Calculated properties

PBEsol ΔSCF on r2SCAN geometries gives a Hf atom (bonded to 6 O at 2.00 to 2.36 Å and 1 N at 2.64 Å; 2.5 Å from the defect's centre; 2.8 Å into the monoclinic HfO2(010) from the electrode's outer plane) at an O vacancy (4.4 Å into the monoclinic HfO2(010) from the electrode's outer plane) in a stack of MIM structure with a monoclinic HfO2(010) dielectric and TiN(001) electrodes (remark: atoms' shifts narrowly missed their lab check; one small model of the interface; the stack has a lower, rebuilt form; the oxide's binding energies are probably too high) a Hf 4f BE shift vs. HfF4(g) (solid from EF, gas from E_vac) of -8.59 eV. PBEsol ΔSCF on r2SCAN geometries predicts that a Hf atom (bonded to 5 O at 1.98 to 2.68 Å and 1 N at 2.10 Å; 2.6 Å from the defect's centre; 2.5 Å into the monoclinic HfO2(001) from the electrode's outer plane) at an O vacancy (1.9 Å into the monoclinic HfO2(001) from the electrode's outer plane) in a stack of monoclinic HfO2(001) sandwiched between TaN(001) electrodes (remark: atoms' shifts narrowly missed their lab check; one small model of the interface; the stack has a lower, rebuilt form; atoms move off their sites; a final state screened by an electron from the metal, up to 1 eV under the poorly screened one; the oxide's binding energies are probably too high) has a Hf 4f BE shift vs. HfF4(g) (solid from EF, gas from E_vac) of -9.30 eV. PBEsol ΔSCF on r2SCAN geometries gives a Hf atom (bonded to 6 O at 1.98 to 2.69 Å and 1 F at 2.13 Å; bonded to the added F; 3.0 Å into the monoclinic HfO2(010) from the electrode's outer plane) at interstitial F (1.9 Å into the monoclinic HfO2(010) from the electrode's outer plane) in a stack of monoclinic HfO2(010) between Pt(111) electrodes (remark: atoms' shifts narrowly missed their lab check; one small model of the interface; the oxide's binding energies are probably too high) a Hf 4f BE shift vs. HfF4(g) (solid from EF, gas from E_vac) of -9.03 eV.